First-principles data

r2SCAN predicts that a silicon–germanium defect pair (Si(Zr)–Ge(Zr)) in m-zirconia (q = -2, point group C1) (remark: the structure may be metastable in r2SCAN) has an interatomic distance d_Si–O from the defect Si, averaged over 4 adjacent O atoms of 1.648 Å and a net μ_spin of 0 μ_B.